Calculated properties

With r²SCAN+rVV10, we obtain for a surface Zn atom (bonded to 3 O and 2 F; 1.4 Å below the adsorbate-free surface's top heavy atom) beside intact adsorbed EtSH on fluorinated wurtzite ZnO(10$\bar{1}$0) slab, 11.9 F per nm² (adsorbate coverage of 0.75 per nm²) (remark: the surface is metastable, as it has a lower form; a bond of the surface opens) a shortest bond length Zn-O of 1.94 Å, a longest bond length Zn-O of 2.27 Å, a shortest bond length Zn-F of 1.99 Å and a longest bond length Zn-F of 2.06 Å.